DFT results

When tricarbonyl(trimethylenemethane)ruthenium adsorbed on a full inhibitor layer of (tert-butyl)(dimethylamino)dimethylsilane (bound by SiMe2(tBu)(NMe2) + H* → SiC6H15* + C2H7N; 2.1 per nm²), less one molecule per cell, on amorphous SiO2 with 4.1 OH per nm² (1.45 nm² cell, gas at 10 Pa) is calculated with transition-state theory on ωB97M-V//r2SCAN+rVV10 (remark: not checked against measurements; one patch of a glass that a learned potential made; the slab has a lower form; with estimated vibrations), the log10 of the equilibrium fractional coverage by the intact molecule, ignoring reactions (250 °C) is -7.3.
We ran LAK on r2SCAN geometries on a Ga atom (bonded to 4 O; 3.18 Å from the defect) at interstitial H (charge -1; as H on metal; nearest metals Ga at 1.5 Å, Ga at 3.2 Å and In at 4.0 Å) in low-density a-InGaZnO4 model with ρ = 4.75 g·cm⁻³ (remark: such values missed their lab check; a learned potential made the glass; usually not the lowest form at this charge) and found that its quadrupole coupling C_Q of ⁷¹Ga is -14.3 MHz.